Computed values

crystal  symmetry  theory  volume per atom [Å³/atom]
Ge2SnO4  C2/m  MACE-MPA-0 (machine-learned potential)  14.8